Computed values

Within r2SCAN, Sr24Nb15O64P [R3m] is found to have an E_f of -3.1 eV/atom.
Within r2SCAN, barium copper molybdenum oxide (Ba24CuMo7O48) [P1] is found to have an E_f of -2.7 eV/atom.
Within optB86b-vdW, HfTe3 [P21/m] is found to have an E_f of -0.6 eV/atom.
Within r2SCAN+rVV10, Na14AuCd intermetallic [P4/mmm] is found to have an E_f of 0.0 eV/atom.
Within r2SCAN, magnesium chromium iridium fluoride (Mg8CrIr7F48) [R-3] is found to have an E_f of -2.6 eV/atom.
gadolinium yttrium oxide (Gd3YO6) [R-3] was studied in r2SCAN, where its E_f equals -3.7 eV/atom.
Within r2SCAN+U, potassium manganese vanadium oxide (K3MnV2O8) [C2/m] is found to have an E_f of -2.3 eV/atom.
copper manganese telluride (Cu4MnTe4) [C2/m] was studied in r2SCAN, where its E_f equals -0.2 eV/atom.
BeZnGe2N4 [Pmn2_1] was studied in HSE06, where its E_f equals -0.4 eV/atom.
Within r2SCAN, yttrium titanium nitride (YTi4N4) [I4/m] is found to have an E_f of -1.7 eV/atom.
Within r2SCAN+rVV10, Mg3Se2S [Cc] is found to have an E_f of -1.5 eV/atom.
Within r2SCAN, RuZn4 intermetallic [I4/m] is found to have an E_f of -0.1 eV/atom.
Within r2SCAN, Re2Fe3Al4 intermetallic [C2/m] is found to have an E_f of -0.2 eV/atom.
scandium zirconium oxide (Sc2ZrO5) [Pnma] was studied in HSE06, where its E_f equals -3.5 eV/atom.
Within r2SCAN+rVV10, lithium copper selenide (LiCuSe2) [P2_1/c] is found to have an E_f of -0.6 eV/atom.
Sr2Rh3Cu intermetallic [R-3m] was studied in r2SCAN, where its E_f equals -0.2 eV/atom.
α-anhydrous cadmium sulfate was studied in r2SCAN, where its E_f equals -1.5 eV/atom. Measurements on CdSO4 (Pmn21) find a formation enthalpy of -934.3 kJ/mol (rhomb, 298 K).
Within r2SCAN, calcium iridium vanadium oxide (Ca12IrV7O32) [P1] is found to have an E_f of -2.9 eV/atom.
Within r2SCAN, LaAu7Zn5 intermetallic [Imm2] is found to have an E_f of -0.4 eV/atom.
calcium cadmium arsenide (Ca2CdAs2) [Cm] was studied in r2SCAN+rVV10, where its E_f equals -1.1 eV/atom.
Sm2Se2S [Pnma] was studied in r2SCAN+rVV10, where its E_f equals -2.3 eV/atom.
manganese oxide (Mn5O8) [C2/m] was studied in r2SCAN+U, where its E_f equals -2.0 eV/atom.
Within r2SCAN, WMo2 intermetallic [Fmmm] is found to have an E_f of 0.0 eV/atom.
Within r2SCAN+rVV10, titanium tantalum nitride (Ti3TaN) [Pm-3m] is found to have an E_f of -0.8 eV/atom.